Ag<sub>3</sub>Co<sub>4</sub>Si<sub>4</sub> (space group I-43m) by DFT (PBEsol) → N(E) within ~0.4 eV of E<sub>F</sub> 0.577 states/eV per atom, C<sub>11</sub> 186.3 GPa, C<sub>12</sub> 126.7 GPa, C<sub>44</sub> -6.56 GPa
Sc2RuIr (space group Cmmm) by HSE06 hybrid DFT → N(E) within ~0.4 eV of E<sub>F</sub> 0.366 states/eV per atom
PtAu<sub>3</sub> (space group P4/mmm) by optB86b-vdW → N(E) within ~0.4 eV of E<sub>F</sub> 0.466 states/eV per atom
AlCo<sub>2</sub>Ni (space group P4/mmm) by optB88-vdW → N(E) within ~0.4 eV of E<sub>F</sub> 1.223 states/eV per atom, spin polarisation of the electronic states near the Fermi level -54.78 %, highest spin moment of any atom 1.187 μ_B
Sn<sub>2</sub>WMoSe<sub>8</sub> (space group P3m1) by rVV10 → N(E) within ~0.4 eV of E<sub>F</sub> 0.315 states/eV per atom
Au2Ag8InSn (space group Cm) by N12 → N(E) within ~0.4 eV of E<sub>F</sub> 0.275 states/eV per atom, formation energy referenced to the Amm2 phases of AuAg<sub>4</sub>Sn and AuAg<sub>4</sub>In 0.044 meV atom⁻¹
Pd10CdIn (space group C2/m) by r2SCAN meta-GGA (remark: doubtful) → N(E) within ~0.4 eV of E<sub>F</sub> 0.864 states/eV per atom
NbWS<sub>4</sub> (space group P2/m) by vdW-DF2 → N(E) within ~0.4 eV of E<sub>F</sub> 0.580 states/eV per atom, maximum zone-centre vibrational frequency of the computational cell 356.3 cm⁻¹
SrSnP (space group P2<sub>1</sub>/m) by r2SCAN meta-GGA (remark: doubtful) → N(E) within ~0.4 eV of E<sub>F</sub> 0.346 states/eV per atom
Fe<sub>4</sub>AlGa<sub>3</sub>Ge<sub>4</sub> (space group I4mm) by r2SCAN meta-GGA → N(E) within ~0.4 eV of E<sub>F</sub> 0.517 states/eV per atom, maximum zone-centre vibrational frequency of the computational cell 365.4 cm⁻¹, formation energy referenced to the P4/nmm phases of FeAlGe and FeGaGe -0.324 meV atom⁻¹
CrNb2CN2 (space group Immm) by DFT-LDA → N(E) within ~0.4 eV of E<sub>F</sub> 0.491 states/eV per atom, highest spin moment of any atom 2.094 μ_B
Sc<sub>3</sub>Zr<sub>2</sub>TiCo<sub>6</sub> (space group Cmmm), -1.2% biaxial strain in the (001) plane by r2SCAN meta-GGA (remark: doubtful) → N(E) within ~0.4 eV of E<sub>F</sub> 0.409 states/eV per atom, spin polarisation of the electronic states near the Fermi level 49.31 %, highest spin moment of any atom 1.251 μ_B, strain energy 3.603 meV atom⁻¹, average in-plane normal stress (+ tensile, − compressive) -3.223 GPa